Calculated properties

- H-terminated Si(100)-(2×1) (one H per dimer atom), one impact of a neutral 25 eV He atom, impinging along the normal, aimed 0.1 Å from the highest Si, with the line 0.58 Å from an H atom 1.4 Å over the top and 0.10 Å from an Si atom in the top level, surface at 0 K: DFT-r2SCAN (remark: not checked against measurements; a longer run might end differently; one trajectory, not a mean) E$_{final}$ − E$_{initial}$ (relaxed slab + outgoing species at rest vs. untouched slab + free projectile) 3.49 eV
- WSe$_{2}$ in the monolayer limit, one impact of a neutral 35 eV Ar atom, normal incidence, impact line 0.51 Å from a top Se atom and 1.48 Å from a W atom 1.7 Å below the top, slab at 0 K: r2SCAN+rVV10 on r2SCAN geometries (remark: not checked against measurements; a longer run might end differently; one trajectory, not a mean) E$_{final}$ − E$_{initial}$ (relaxed slab + outgoing species at rest vs. untouched slab + free projectile) 5.59 eV
- amorphous Al$_{2}$O$_{3}$ bearing F, in a rearranged configuration, one impact of a neutral 50 eV Ar atom, impinging along the normal, aimed 0.1 Å from the highest Al, with the line 0.84 Å from an F atom 1.3 Å over the top and 0.10 Å from an Al atom in the top level, surface at 0 K: RPBE on r2SCAN geometries (remark: not checked against measurements; one trajectory, not a mean; a learned potential made the glass) E$_{final}$ − E$_{initial}$ (relaxed slab + outgoing species at rest vs. untouched slab + free projectile) 1.39 eV
- clean W(110) dosed with 14.2 F atoms per nm², one impact of a neutral 25 eV Ar atom, incident along the normal, aimed at a point 0.1 Å from the middle of the widest gap between the top atoms, on a line that passes 1.92 Å from F 1.6 Å above the top and 1.74 Å from F 1.2 Å above the top, slab at 0 K: PBEsol on r2SCAN geometries (remark: not checked against measurements; one trajectory, not a mean) E$_{final}$ − E$_{initial}$ (relaxed slab + outgoing species at rest vs. untouched slab + free projectile) 0.50 eV
- Cl-covered GaN(0001), θ = 0.75 per top Ga atom, one impact of a neutral 50 eV Ar atom, along the surface normal, aimed 0.1 Å off the outermost atom (Cl), line of flight 0.13 Å from Cl located 2.1 Å above the top and 0.40 Å from Ga at the top, substrate at 0 K: DFT-r2SCAN (remark: not checked against measurements; one trajectory, not a mean) E$_{final}$ − E$_{initial}$ (relaxed slab + outgoing species at rest vs. untouched slab + free projectile) 3.79 eV
- reconstructed bare β-Si$_{3}$N$_{4}$(0001), one impact of a neutral 25 eV Br atom, incidence along the surface normal, lateral distance 1.78 Å to the N atom 0.8 Å below the top and 0.46 Å to the Si atom 1.9 Å below the top, slab temperature 0 K: RPBE on r2SCAN geometries (remark: not checked against measurements; a longer run might end differently; one trajectory, not a mean) residual energy change of the relaxed slab with the Br and everything it emitted, at rest, versus the pristine slab and the isolated projectile -1.57 eV
- clean Al(100), one impact of a neutral 25 eV Ar atom, normal incidence, impact line 1.06 Å from one top Al atom and 1.96 Å from another top Al atom, slab at 0 K: r2SCAN+rVV10 on r2SCAN geometries (remark: not checked against measurements; one trajectory, not a mean) E$_{final}$ − E$_{initial}$ (relaxed slab + outgoing species at rest vs. untouched slab + free projectile) 1.09 eV
- pristine TiN(100), one impact of a neutral 25 eV F atom, normal incidence, impact line 1.08 Å from a top N atom and 1.12 Å from a Ti atom 0.2 Å below the top, slab at 0 K: PBEsol on r2SCAN geometries (remark: not checked against measurements; one trajectory, not a mean) residual energy change of the relaxed slab with the F and everything it emitted, at rest, versus the pristine slab and the isolated projectile -5.48 eV
- surface-fluorinated monoclinic HfO$_{2}$($\bar{1}$11) (F areal density 18.3 nm⁻²), one impact of a neutral 50 eV Ar atom, impinging along the normal, aimed 0.1 Å from the highest Hf, with the line 0.54 Å from an F atom 1.8 Å over the top and 0.10 Å from an Hf atom in the top level, surface at 0 K: r2SCAN+rVV10 on r2SCAN geometries (remark: not checked against measurements; one trajectory, not a mean) E$_{final}$ − E$_{initial}$ (relaxed slab + outgoing species at rest vs. untouched slab + free projectile) 8.05 eV
- OCH$_{3}$-bearing α-cristobalite SiO$_{2}$(101), 4.9 per nm², one impact of a neutral 25 eV Ar atom, normal incidence, aimed 0.1 Å from the highest Si atom, on a line passing 1.24 Å from H 1.9 Å above the top and 1.33 Å from C 0.8 Å above the top, slab at 0 K: RPBE on r2SCAN geometries (remark: not checked against measurements; one trajectory, not a mean) E$_{final}$ − E$_{initial}$ (relaxed slab + outgoing species at rest vs. untouched slab + free projectile) 0.42 eV